## wurtzite aluminum nitride (P6₃mc), Ca–C defect pair (Ca_{Al}–C_{N}), net charge +1, electron spin 1/2, roughly Cs local symmetry
PBEsol on HSE06 geometries results
remark: this charge is never the stable one
net spin on all the Al atoms: 0.02 electrons
net spin on all the C atoms: 0.00 electrons
net spin on all the Ca atoms: 0.05 electrons
net spin on all the N atoms: 0.94 electrons

## bimolecular gas-phase O-transfer step from Ru(CO)₃ + N₂O to RuO(CO)₃ + N₂
transition-state theory with Eckart tunneling on PBE0-D3(BJ)//ωB97X-D3(BJ) results
remark: the same calculation in ωB97M-V missed its lab check on rates; spin-contaminated; overstated, as the saddle lies below the reactants; a far lower saddle may exist
log10 of the rate constant in cm³ molecule⁻¹ s⁻¹ (100 °C, high-pressure limit): -16.5
log10 of the rate constant in cm³ molecule⁻¹ s⁻¹ (200 °C, high-pressure limit): -15.9
log10 of the rate constant in cm³ molecule⁻¹ s⁻¹ (300 °C, high-pressure limit): -15.5
log10 of the rate constant in cm³ molecule⁻¹ s⁻¹ (400 °C, high-pressure limit): -15.2